Simulation summary

The recoil ejection of OH from the surface of low-cristobalite SiO2(101) with F at 4.9 per nm² and 0.6 per nm² of added HF (kick along the outward normal to the group OH as a whole, which has 1 O-Si bond to the surface and whose O lies 0.61 Å below the highest atom, 1.63 nm² cell at 0 K, one trajectory after a recoil of 8.219 eV) was studied in r2SCAN molecular dynamics, where its sphere-integrated magnetic moment on the OH fragment after 5.74 fs equals 0.00 μB, its sphere-integrated magnetic moment on the OH fragment after 12.31 fs equals 0.00 μB, its sphere-integrated magnetic moment on the OH fragment after 20.28 fs equals 0.00 μB, its sphere-integrated magnetic moment on the OH fragment after 31.49 fs equals 0.53 μB, its sphere-integrated magnetic moment on the OH fragment after 47.81 fs equals 0.68 μB and its sphere-integrated magnetic moment on the OH fragment after 70.31 fs equals 0.73 μB.